DFT results

crystal, symmetry, functional, remark, result
SrLa2ZnO5, I4/mcm, PBEsol+D3(BJ), doubtful: it includes the strain energy of another functional's geometry, formation enthalpy -2.95 eV/atom
MgYAu2Zn2, P-3m1, DFT (PBEsol), doubtful, 300 K lattice-scattering resistivity along c 30.13 μΩ-cm
In2GaAl3Sb6, P-4m2, r2SCAN+SOC, -, atomic volume 31.1 Å3/atom
HfVB2, Amm2, r2SCAN meta-GGA, -, atomic volume 11.0 Å3/atom